Al(N(CH3)2)(acac) adsorbed on Al/Cu-terminated η2-CuAl(001) (axes b < c < a), acac: acetylacetonate | rev-vdW-DF2 | aluminum–oxygen bond length in the adsorbate 1.84 Å | longest carbon-oxygen bond length in the adsorbate 1.50 Å | aluminum–nitrogen bond length in the adsorbate 1.94 Å | carbon–nitrogen bond length in the adsorbate 1.48 Å